Crystal  Symmetry  Functional  Result
Rb₃RuH₇  Fmm2, orthorhombic  r²SCAN shifted to the HSE06 gap  refractive index n (λ → ∞) 1.79; ε_∞ 3.20; real part of the complex refractive index at 589 nm 1.83; static electronic birefringence 0.022; birefringence at 589 nm 0.031; Abbe number (ν_d) 28
strontium hexafluorosilicate (SrSiF₆)  Fm3̄m, cubic  r²SCAN shifted to the HSE06 gap  refractive index n (λ → ∞) 1.32; ε_∞ 1.73; real part of the complex refractive index at 589 nm 1.32; Abbe number (ν_d) 130; E_onset (direct absorption, α = 1/μm) 10.19 eV; calculated absorption onset energy minus bandgap 0.87 eV
MnPuI₆  P3̄1m, trigonal  r²SCAN+U+rVV10 shifted to the HSE06 gap  refractive index n (λ → ∞) 2.38; ε_∞ 5.66; real part of the complex refractive index at 589 nm 2.23; static electronic birefringence 0.258; birefringence at 589 nm 0.261; E_onset (direct absorption, α = 1/μm) 1.25 eV
BaHfSe₂S  P4/mmm, tetragonal  r²SCAN+rVV10 shifted to the HSE06 gap  refractive index n (λ → ∞) 2.94; ε_∞ 8.63; real part of the complex refractive index at 589 nm 3.58; static electronic birefringence 0.005; birefringence at 589 nm 0.066; E_onset (direct absorption, α = 1/μm) 1.53 eV
Ti2ON2  P1  r²SCAN shifted to the HSE06 gap  refractive index n (λ → ∞) 2.99; ε_∞ 8.95; real part of the complex refractive index at 589 nm 3.33; static electronic birefringence 0.078; birefringence at 589 nm 0.135; E_onset (direct absorption, α = 1/μm) 2.39 eV
Cs₂SbH  Pnma, orthorhombic  r²SCAN+rVV10 shifted to the HSE06 gap  refractive index n (λ → ∞) 2.02; ε_∞ 4.07; real part of the complex refractive index at 589 nm 2.40; static electronic birefringence 0.054; birefringence at 589 nm 0.161; E_onset (direct absorption, α = 1/μm) 2.11 eV
KVP₂S₇  C2, monoclinic  r²SCAN shifted to the HSE06 gap  refractive index n (λ → ∞) 2.18; ε_∞ 4.76; real part of the complex refractive index at 589 nm 2.28; static electronic birefringence 0.174; birefringence at 589 nm 0.231; E_onset (direct absorption, α = 1/μm) 2.47 eV
KHoCr₂O₈  P3̄m1, trigonal  r²SCAN shifted to the HSE06 gap  refractive index n (λ → ∞) 1.91; ε_∞ 3.65; real part of the complex refractive index at 589 nm 1.99; static electronic birefringence 0.035; birefringence at 589 nm 0.030; Abbe number (ν_d) 16
ordered Rb₁.₅K₀.₅AuBi  Pm, monoclinic  r²SCAN+rVV10 shifted to the HSE06 gap  refractive index n (λ → ∞) 2.87; ε_∞ 8.24; real part of the complex refractive index at 589 nm 4.36; static electronic birefringence 0.695; birefringence at 589 nm 1.905; E_onset (direct absorption, α = 1/μm) 1.85 eV
C₂₁H₁₄O₅  P1̄, triclinic  r²SCAN+rVV10 shifted to the HSE06 gap  refractive index n (λ → ∞) 1.90; ε_∞ 3.62; real part of the complex refractive index at 589 nm 1.99; static electronic birefringence 0.591; birefringence at 589 nm 0.716; Abbe number (ν_d) 12
La₂Fe₂O₅S₂  C2/m, monoclinic  r²SCAN shifted to the HSE06 gap  refractive index n (λ → ∞) 2.24; ε_∞ 5.04; real part of the complex refractive index at 589 nm 2.36; static electronic birefringence 0.249; birefringence at 589 nm 0.290; Abbe number (ν_d) 14
C₁₁H₁₀O₂  P1̄, triclinic  r²SCAN+rVV10 shifted to the HSE06 gap  refractive index n (λ → ∞) 1.85; ε_∞ 3.43; real part of the complex refractive index at 589 nm 1.93; static electronic birefringence 0.580; birefringence at 589 nm 0.702; Abbe number (ν_d) 13